Q: What does r2SCAN+rVV10 give for the monoclinic ruthenium rhodium telluride RuRhTe4(001) surface [P21/c] (12.8 Å film)?
A: The work function is 4.61 eV.